First-principles data

RPBE//r2SCAN+rVV10 gives the etch step Br2(g) → Br (on a further H) + Br (on a further Si), with the surface's Si-Si and Si-H parted, which frees HBr (the first reaction of Br2 near the Si-Si back bond of (*Si)2SiBr2; once the site has reacted with 1 HBr) on Si(111) with one H bonded to every outermost Si atom (1.15 nm² supercell) (remark: r2SCAN+rVV10 missed its lab check on barriers; another bond may react more easily) an activation barrier (from the adsorbed state) of 0.86 eV, a transition-state energy (relative to the separated reactants) of 0.93 eV, a reverse barrier of 0.45 eV and an overall barrier (largest rise from any state to a later one) of 0.93 eV.